Computed values

β-Si3N4(0001) with 6.0 NH2 and 6.0 NH per nm², band of the bend of CH bonded to two C (the 3rd highest in wavenumber of 9 such; 2 modes per cell) at the reacting site after the step N-H* + SiPh(OMe)3 → N-SiPh(OMe)2* + MeOH, 1.5 nm² cell; rev-vdW-DF2 (remark: such values missed their lab check in r2SCAN+rVV10; the product may have lower forms); harmonic wavenumber (intensity-weighted mean): 1172 cm-1